DFT results

Compound & System & Theory & Remark & Rise of the Si(CH3)2 (at 7.45 fs) [Å] & Rise of the Si(CH3)2 (at 15.94 fs) [Å] & Rise of the Si(CH3)2 (at 24.02 fs) [Å] & Rise of the Si(CH3)2 (at 35.1 fs) [Å] & Rise of the Si(CH3)2 (at 46.32 fs) [Å] & Rise of the Si(CH3)2 (at 57.96 fs) [Å] \\
\hline
amorphous SiO2 with 4.1 Si-CH3 per nm² & recoil ejection of Si(CH3)2 from the surface, Si(CH3)2 launched as a whole with 15.83 eV along the outward normal, its Si having 2 bonds to surface O and lying 2.64 Å below the outermost atom, 1.45 nm² surface cell, T = 0 K, single trajectory & r²SCAN molecular dynamics & a learned potential made the glass & 0.530 & 1.06 & 1.51 & 2.04 & 2.54 & 3.01 \\